According to B2GP-PLYP-D3(BJ)//ωB97X-D3(BJ), gaseous Pd(allyl)(NH2) (name: (allyl)(amido)palladium) (remark: not checked against measurements) has a vertical ionization potential of 8.04 eV, an adiabatic ionization energy (AIE) of 7.50 eV, an electron affinity at the fixed neutral geometry of 0.04 eV, an AEA of 0.46 eV and an anion VDE of 0.86 eV.